Calculated properties

compound	symmetry	theory	electric field gradient Vzz at Ca [×10²¹ V/m²]	ηQ(Ca)	absolute value of eQV_zz/h at the calcium nucleus [MHz]	highest-frequency Ca NQR line [MHz]	electric field gradient Vzz at La [×10²¹ V/m²]	ηQ(La)
CaLaY	P4/nmm, No. 129	r²SCAN	-0.68	0.40	0.667	0.141	-4.00	0.41